First-principles data

Task: estimate the DD-r²SCAN result for nitrogen incorporated on the oxygen sublattice (NO) in baddeleyite-type hafnium oxide (on the O site with 3 Hf neighbours at a mean 2.08 Å, net spin 0 μB at charge +1 and 1 μB at charge 0) (remark: one charge is never the lowest (negative U)).
Answer: offset ΔQ of the potential energy curve minima for charge states +1 and 0 6.08 amu^½ Å and maximum atomic displacement between charge states +1 and 0 0.84 Å